DFT results

r²SCAN+U gives NiO [Fm-3m] a computed optical absorption edge minus bandgap of 0.42 eV, a birefringence (λ = 589 nm) of 0.000 and a refractive index at 589 nm of 2.43. When it is measured, the size of the birefringence is 0.003 (at 590 nm, thin layer, single antiferromagnetic domain below Néel temperature, optic axis [111], approximate) and the refractive index is 2.37 (293 K).

r²SCAN+U predicts that Sc3VO6 [Ia-3] (gap: own, wavelength: 589, thickness: 50) has a computed optical absorption edge minus bandgap of 0.06 eV, a computed Kane parameter E_p for the transition across the lowest direct bandgap of 0.00 eV, a refractive index at 589 nm of 2.20 and a birefringence (λ = 589 nm) of 0.000.

an independent-particle absorption spectrum (r²SCAN, shifted to HSE06's gap) gives indium(III) molybdate (In₂Mo₃O₁₂) [Pbcn] a computed optical absorption edge minus bandgap of 0.08 eV, a birefringence (λ = 589 nm) of 0.009 and a refractive index at 589 nm of 1.85.

an independent-particle absorption spectrum (r²SCAN, shifted to HSE06's gap) predicts that BaAu₂GeSe₄ [I222] has a computed optical absorption edge minus bandgap of 0.97 eV, a birefringence (λ = 589 nm) of 0.274 and a refractive index at 589 nm of 2.92.

an independent-particle absorption spectrum (r²SCAN+rVV10, shifted to HSE06's gap) predicts that ZnAlSbTe [R3m] has a computed optical absorption edge minus bandgap of 0.30 eV, a birefringence (λ = 589 nm) of 0.064 and a refractive index at 589 nm of 3.31.

an independent-particle absorption spectrum (r²SCAN+rVV10, shifted to HSE06's gap) gives MgSnSb₂ [I4̄2d] (gap: HSE06, wavelength: 589, thickness: 500) a computed optical absorption edge minus bandgap of 0.12 eV, a refractive index at 589 nm of 3.65 and a birefringence (λ = 589 nm) of 0.300.

an independent-particle absorption spectrum (r²SCAN+rVV10, shifted to HSE06's gap) predicts that Ga2Se5 [I4/m] (gap: HSE06, wavelength: 589, thickness: 500) has a computed optical absorption edge minus bandgap of 0.07 eV, a refractive index at 589 nm of 3.76 and a birefringence (λ = 589 nm) of 1.219.

an independent-particle absorption spectrum (r²SCAN, shifted to HSE06's gap) predicts that Ga8O5(BO4)(BO3)3 [Cm] has a computed optical absorption edge minus bandgap of 1.05 eV, a birefringence (λ = 589 nm) of 0.043 and a refractive index at 589 nm of 1.70.

an independent-particle absorption spectrum (r²SCAN+rVV10, shifted to HSE06's gap) gives ordered MgTe₀.₇₅S₀.₂₅ [Pmm2] a computed optical absorption edge minus bandgap of 0.44 eV, a birefringence (λ = 589 nm) of 0.019 and a refractive index at 589 nm of 2.34.

an independent-particle absorption spectrum (r²SCAN, shifted to HSE06's gap) predicts that Mg₂RuH₆ [Fm3̄m] has a computed optical absorption edge minus bandgap of 0.88 eV, a birefringence (λ = 589 nm) of 0.000 and a refractive index at 589 nm of 2.23.

r²SCAN predicts that Si₃As₄ [P4̄3m] (gap: own, wavelength: 589, thickness: 500) has a computed optical absorption edge minus bandgap of 0.26 eV, a computed Kane parameter E_p for the transition across the lowest direct bandgap of 0.02 eV, a refractive index at 589 nm of 4.14 and a birefringence (λ = 589 nm) of 0.000.

an independent-particle absorption spectrum (r²SCAN, shifted to HSE06's gap) predicts that Nd₃NS₃ [Pnma] (remark: 4f levels left out) has a computed optical absorption edge minus bandgap of 0.66 eV, a birefringence (λ = 589 nm) of 0.014 and a refractive index at 589 nm of 2.77.

an independent-particle absorption spectrum (r²SCAN, shifted to HSE06's gap) gives Na₃MoO₃F₃ [R3] a computed optical absorption edge minus bandgap of 0.16 eV, a birefringence (λ = 589 nm) of 0.203 and a refractive index at 589 nm of 1.72.

r²SCAN+U gives spinel nickel orthogermanate (gap: own, wavelength: 413, thickness: 200) a computed optical absorption edge minus bandgap of 0.94 eV, a computed Kane parameter E_p for the transition across the lowest direct bandgap of 0.00 eV, a refractive index at 413 nm of 2.24 and a birefringence (λ = 413 nm) of 0.011.

an independent-particle absorption spectrum (r²SCAN, shifted to HSE06's gap) gives sodium indate (NaInO₂) [R3̄m] a computed optical absorption edge minus bandgap of 0.49 eV, a birefringence (λ = 589 nm) of 0.076 and a refractive index at 589 nm of 1.88.

an independent-particle absorption spectrum (r²SCAN+rVV10, shifted to HSE06's gap) gives MoTe₂O₇ [P2₁/c] a computed optical absorption edge minus bandgap of 0.08 eV, a birefringence (λ = 589 nm) of 0.105 and a refractive index at 589 nm of 2.27.

r²SCAN gives K₃Sc(BO₃)₂ [P3̄m1] (gap: own, wavelength: 589, thickness: 500) a computed optical absorption edge minus bandgap of 1.24 eV, a computed Kane parameter E_p for the transition across the lowest direct bandgap of 0.00 eV, a refractive index at 589 nm of 1.62 and a birefringence (λ = 589 nm) of 0.045.

an independent-particle absorption spectrum (r²SCAN, shifted to HSE06's gap) gives InSiTe₃ [P3̄1m] a computed optical absorption edge minus bandgap of 0.71 eV, a birefringence (λ = 589 nm) of 0.997 and a refractive index at 589 nm of 4.21.

an independent-particle absorption spectrum (r²SCAN, shifted to HSE06's gap) gives Cu₂ZnGeTe₂S₂ [C2] a computed optical absorption edge minus bandgap of 0.04 eV, a birefringence (λ = 589 nm) of 0.773 and a refractive index at 589 nm of 3.33.

an independent-particle absorption spectrum (r²SCAN, shifted to HSE06's gap) predicts that SrYScTe4 [P2/m] has a computed optical absorption edge minus bandgap of 0.91 eV, a birefringence (λ = 589 nm) of 1.124 and a refractive index at 589 nm of 3.56.

r²SCAN gives GeTe3 [P21/c] (gap: own, wavelength: 589, thickness: 500) a computed optical absorption edge minus bandgap of 0.21 eV, a computed Kane parameter E_p for the transition across the lowest direct bandgap of 0.15 eV, a refractive index at 589 nm of 3.57 and a birefringence (λ = 589 nm) of 0.601.

an independent-particle absorption spectrum (r²SCAN, shifted to HSE06's gap) predicts that Bi₃AsSe₃ [P2₁/m] has a computed optical absorption edge minus bandgap of 0.03 eV, a birefringence (λ = 589 nm) of 0.976 and a refractive index at 589 nm of 5.22.

an independent-particle absorption spectrum (r²SCAN, shifted to HSE06's gap) gives GaSiO3 [P1] (gap: HSE06, wavelength: 248, thickness: 500) a computed optical absorption edge minus bandgap of 0.01 eV, a refractive index at 248 nm of 2.09 and a birefringence (λ = 248 nm) of 0.567.

r²SCAN+U+rVV10 predicts that BaCoTeO₆ [P312] (gap: own, wavelength: 589, thickness: 500) has a computed optical absorption edge minus bandgap of 0.04 eV, a computed Kane parameter E_p for the transition across the lowest direct bandgap of 0.07 eV, a refractive index at 589 nm of 2.60 and a birefringence (λ = 589 nm) of 0.545.